Compound & Space group & System & Theory & Remark & Result \\
\hline
YIr2Zn & R3m & - & vdW-DF2 & - & average DOS within approximately ±0.2 eV of the Fermi level 0.621 states/eV per atom; average electron speed at the Fermi level 3.439 10⁵ m/s \\
orthorhombic As₃Ga₃InSb & Amm2 & - & SevenNet-l3i5 (machine-learned potential) & - & mean atomic volume 27 Å³ per atom \\
TiPd & P4/nmm & - & r²SCAN+SOC & - & E_form -0.5 eV/atom \\
In3Ga2AlAs6 & P-4m2 & - & HSE & - & theoretical bandgap 1.0 eV \\
rhombohedral MgSe₂ & R-3m & ε_biax = +3.6% in the (0001) plane, all other strains zero & AM05 & without LO-TO splitting & highest-frequency Γ mode without LO–TO splitting 262 cm-1 \\
orthorhombic Ag₂Cl₃Cs & Immm & - & SevenNet-l3i5 (machine-learned potential) & - & E_form -1.0 eV/atom \\
orthorhombic CdO₅Sn₂ & Cmcm & - & SevenNet-l3i5 (machine-learned potential) & - & mean atomic volume 15 Å³ per atom \\
tetragonal Al₃Pt₂Rh & P4/mmm & - & DFT-LDA & - & theoretical bandgap 0.0 eV \\
rhombohedral Br₂CY₂ & R-3m & +1.2% [11-20]/[0001] shear strain & rVV10 & - & lowest optical phonon frequency at Γ (imaginary shown as negative) 75.71 cm-1 \\
tetragonal GeO₈Zr₃ & I-42m & +2.25% [001]/[110] shear strain & GGA-PBEsol & - & lowest optical phonon frequency at Γ (imaginary shown as negative) 135.0 cm-1; mean high-frequency relative permittivity 5.248; zero-frequency electronic refractive index (directional average) 2.291 \\
PH2F3 & Cmcm & - & optPBE-vdW & - & lowest optical phonon frequency at Γ (imaginary shown as negative) -37.36 cm-1 \\
monoclinic Al₄GaInN₄P₂ & Cm & - & HSE12s & - & mean atomic volume 14 Å³ per atom \\
Ba2SrO3 & Immm & -1.5% uniaxial strain along [010] & HSE & - & theoretical Eg^dir 3.400 eV \\
tetragonal Cd₂GaLiS₄ & I-42m & in the LiZn₂GaS₄ lattice & GGA-PBEsol & - & εs 8 \\
trigonal InSbSn & P3m1 & - & HSEsol+SOC & - & mean atomic volume 28 Å³ per atom \\
tetragonal Si₅Sn & I-4m2 & +3.6% [110] uniaxial strain & GGA-PBEsol & - & total energy per atom referenced to zero strain 9.084 meV/atom; uniaxial tensile stress (negative in compression) 3.723 GPa \\
orthorhombic magnesium selenate & Cmcm & - & r²SCAN & - & theoretical bandgap 3.9 eV \\
Cd4Te3S & P-43m & - & HSE & doubtful: it includes the strain energy of another functional's geometry & excess enthalpy over a mechanical mixture of F-43m CdTe and F-43m CdS 28.74 meV/atom \\
monoclinic SeSn₃Te₅Zn₃ & Cm & - & HSE & - & theoretical bandgap 0.5 eV \\
trigonal CaO₆TeTi & P312 & - & SevenNet-0 (machine-learned potential) & without LO-TO splitting & highest-frequency Γ mode without LO–TO splitting 634 cm-1 \\
tetragonal AgIn₂Pt & P4/mmm & - & LAK & doubtful & average electron speed at the Fermi level 10.70 10⁵ m/s \\
cubic Ag₃O₄Sb & P-43n & +1% [110] uniaxial strain & HSE12 & - & total energy per atom referenced to zero strain 0.142 meV/atom; uniaxial tensile stress (negative in compression) 0.306 GPa \\
hexagonal Pt₅W & P-62m & - & GGA-PBEsol & - & mean atomic volume 15 Å³ per atom \\
tetragonal Ca₂Ga₃Y & P4/mmm & - & GGA-PBEsol & - & C33 77.74 GPa; C44 48.22 GPa; free-carrier plasma energy averaged over all directions 4.648 eV; Drude plasma frequency for light polarized in the basal plane 5.022 eV; ρ0λ averaged over transport directions 16.67 10⁻¹⁶ Ω m²; ρλ figure of merit for basal-plane transport 14.55 10⁻¹⁶ Ω m² \\